Calculated properties

Q: What does B3LYP-D4/C-PCM with no outer waters give for the [Ti(C3H2O4)(H2O)4]⁺ cation in water (octahedral, doublet, ligand bound by 2 carboxyl O; ligand, in any protonation state: malonate)?
A: The highest harmonic wavenumber is 3820 cm-1.

Task: estimate the HSE06 on r2SCAN+rVV10 geometries result for As-doped 2H-MoTe2 (P63/mmc, 6.25% of Te sites substituted, 1.6×10²¹ cm⁻³) (non-SOC calculation, bulk layered phase, ordered array of charge-neutral dopants, undoped lattice constants from r2SCAN+rVV10) (remark: not checked against measurements; its carriers are neither clearly free nor bound).
Answer: energy of the conduction valley at K relative to the band edge (undoped host) 0.175 eV, change on doping in the energy of the conduction valley at K relative to the band edge -0.068 eV and depth of the valence valley at K below the valence band edge (undoped host) 0.054 eV

Task: estimate the rev-vdW-DF2 result for the reaction CH3* → CH2* + H* on Ni/Si-terminated NiSi(111) precovered with 5.2 CH3 per nm² (1.16 nm² cell) (remark: this method missed its lab check on clean surfaces' barriers).
Answer: activation barrier from the adsorbed reactant 0.78 eV and energy of the transition state less that on the clean surface, both relative to the gas 0.49 eV

Q: What does LAK on r2SCAN geometries give for an In atom (neighbours O at 2.06, 2.16, 2.21, 2.29, 2.35, 2.40 and 2.48 Å; nearest metal Zn at 2.88 Å; 4.09 Å from the defect) at an O vacancy holding one H (charge 0; as H on metal; the missing O was bonded to 4 In; nearest metals In at 2.1 Å, In at 2.1 Å, In at 2.1 Å, In at 2.6 Å and In at 2.9 Å) in amorphous In-Ga-Zn-O (In:Ga:Zn = 3:2:1) (remark: not checked against measurements; a learned potential made the glass; it may ionize in a larger cell; the isotropic part lacks core polarization; this form is never the stable one in HSE06)?
A: The isotropic ¹¹⁵In hyperfine coupling is 114 MHz, the principal ¹¹⁵In hyperfine value (smallest in size) is 111 MHz, the principal ¹¹⁵In hyperfine value (middle in size) is 111 MHz and the principal ¹¹⁵In hyperfine value (largest in size) is 120 MHz.

Q: What does r2SCAN+rVV10 give for the reaction N-AlCl2* + NH2 → N-AlCl(NH2)* + Cl (ligand's substitution by a radical; following N-H* + AlCl3 → N-AlCl2* + HCl; the grafted Al is bonded to one N and two NH2 of the surface) on (NH2 + H)/AlN(10-10) at a coverage of one NH2 on each surface Al and one H on each surface N (in-plane supercell area of 0.93 nm²)?
A: The Al-N distance at the transition state (a bond that the reaction forms) is 2.50 Å and the Al-Cl distance at the transition state (a bond that the reaction breaks) is 2.33 Å.

Q: What does binary-encounter-Bethe (BEB) theory on G0W0 levels//ωB97X-D3(BJ) give for gaseous YO(OH) (name: hydroxooxoyttrium) (remark: not checked against measurements)?
A: The total electron-impact ionization cross section at 70 eV is 9.93 Å², the total electron-impact ionization cross section at 100 eV is 9.79 Å², the total electron-impact ionization cross section at 200 eV is 8.00 Å², the total electron-impact ionization cross section at 500 eV is 4.82 Å² and the total electron-impact ionization cross section at 1000 eV is 2.95 Å².

Task: estimate the HISS + transition-state theory with a kT/h prefactor result for a regular Hf–O bond near the HfO2/GaN(0001) interface (1.4 Å into the amorphous HfO2 from interface 1, the Ga face, (0001), of GaN against HfO2, total charge 0, reaction: among the atoms of Hf-O + H2, a step that breaks H-H and forms O-H, Hf-H and Hf-H) (remark: one path at one site in one model; a more direct path may be much lower; not checked against measurements).
Answer: log10 of the zero-point-corrected forward rate per second (at 125 °C) 1.1, log10 of the zero-point-corrected forward rate per second (at 400 °C) 6.1, log10 of the zero-point-corrected reverse rate per second (at 125 °C) 0.6 and log10 of the zero-point-corrected reverse rate per second (at 400 °C) 5.8

Task: estimate the RPBE on rescaled r2SCAN geometries result for a freestanding (001) thin film (t = 1.08 nm) of Al3Zr (zirconium trialuminide) [#139] (D0₂₃ structure, symmetric Al-terminated slab of 7 layers, cut 2.14 Å above the next layer containing both Al and Zr) (remark: this method missed its lab check on elements' work functions).
Answer: work function 4.23 eV

Q: What does harmonic transition-state theory on optB88-vdW//rev-vdW-DF2 give for the reaction Ti(CH3CH(CH3)O)4* + H* → Ti(CH3CH(CH3)O)3* + CH3CH(CH3)OH* on Si-terminated C54-TiSi2(111) precovered with 13.2 H per nm² (in-plane cell area 1.82 nm²) (remark: the same calculation in rev-vdW-DF2 missed its lab check on clean surfaces' barriers; the surface itself rearranges; the layer rearranges into a lower form than its reference; the layer has a lower arrangement that the search missed; the layer rearranges into a higher form than its reference, and a lower one may exist; the search may have missed a lower arrangement of the layer; may include a further rebuilding of the surface; the barrier may be too low, as DFT didn't follow the whole path; may be too fast, as any rise to the separated fragments isn't counted)?
A: The log10 of the forward rate constant in s⁻¹ (200 °C, per site at unit coverages) is -4.9, the log10 of the forward rate constant in s⁻¹ (300 °C, per site at unit coverages) is -1.7 and the log10 of the forward rate constant in s⁻¹ (400 °C, per site at unit coverages) is 0.6.

Q: What does HSE06 give for a Mg_Al-Vac_Al pair in theta-alumina (charge -1, spin 3/2, on the Al site with 4 O at a mean 1.77 Å and the Al site with 6 O at a mean 1.93 Å, about Cs symmetry, nucleus: O with 3 Al at 1.93 to 1.97 Å, 8.94 Å from the atom with the most spin) (remark: the ground state is unsure)?
A: The principal ¹⁷O hyperfine value (smallest in size) is 22.7 MHz, the principal ¹⁷O hyperfine value (middle in size) is 22.8 MHz, the principal ¹⁷O hyperfine value (largest in size) is -104 MHz and the core-polarization part of the isotropic ¹⁷O hyperfine coupling is 35.3 MHz.

Task: estimate the r2SCAN result for an In2S3 monolayer (α-In2Se3 prototype) (in a form with sixfold metals and the middle anion off-centre, on the polar form's lattice) (remark: not checked against measurements).
Answer: energy relative to the polar form 19.28 meV per 5-atom cell

Q: What does r2SCAN give for an In atom (bonded to 6 O; 2.50 Å from the defect) at interstitial H (charge +1; as a hydroxyl; nearest metals Zn at 2.4 Å, Ga at 2.4 Å, In at 2.4 Å, In at 2.5 Å and Zn at 2.6 Å) in amorphous In-Ga-Zn-O (In:Ga:Zn = 5:1:3) (remark: not checked against measurements; a learned potential made the glass; without the cell's charged background, about 0.2 eV higher per unit of positive charge; with the core hole its sign may differ)?
A: The initial-state In 1s binding-energy shift (relative to its element's mean in the defect-free film) is -0.42 eV and the initial-state In 1s binding-energy shift (relative to the same atom without the defect) is 0.05 eV.